gas-phase oxidative addition RhCp(CO) + H2O → RhHCp(OH)(CO) by PBE0-D3(BJ)//ωB97X-D3(BJ) (remark: the same calculation in ωB97M-V missed its lab check on transition metals' reaction enthalpies) => ΔH_rxn at 298 K -38.4 kJ/mol
bimolecular gas-phase addition step H₂ + MoOCl₄ → MoH(OH)Cl₄ by PW6B95-D3(BJ)//ωB97X-D3(BJ) (remark: not checked against measurements) => ΔH_rxn at 298 K 70.1 kJ/mol